With DD-RSH-CAM, we obtain for an interstitial Cu atom in 1T-HfS$_2$ (remark: this charge state isn't settled) a minimum Cu–S interatomic distance in charge state +1 of 2.26 Å and a minimum Cu–S interatomic distance in charge state 0 of 2.27 Å.

Calculations on Cu on Mo's site in 3R-MoS2 [R3m] with DD-RSH-CAM yield a minimum Cu–S interatomic distance in charge state -3 of 2.30 Å and an off-center displacement of Cu (charge state -3) of 0.49 Å.

With r²SCAN, we obtain for Cu replacing Cd in zinc-blende CdS a minimum Cu–S interatomic distance in charge state 0 of 2.34 Å and an off-center displacement of Cu (charge state 0) of 0.06 Å.